- LiKSe [P4/nmm], at the lattice parameters of KLiTe: LDA lowest zone-centre optic mode frequency (negative when imaginary) 67.06 cm-1